First-principles data

Ca2MoO5 [C2] (-0.75% biaxial strain in the (001) plane) was studied in r²SCAN, where its energy difference ΔE with respect to the unstrained lattice equals 0.815 meV per atom and its direction-averaged in-plane stress σip (positive for tension) equals -0.917 GPa.